Simulation summary

| Formula | Space group | Case | Method | Remark | Lowest resonant phonon-scattering frequency, sharp or broad, from the scattering phase shifts [THz] |
|---|---|---|---|---|---|
| wurtzite GaN | P63mc | vacancy on N's site, charge +3 | PBEsol (partly with r²SCAN force constants) + T-matrix | not checked against measurements; the defect's scattering is probably a little low; a charged defect's resonance can depend on the cell's size; a lower structure may have been missed; this charge state may not be the stable one | 3.2 |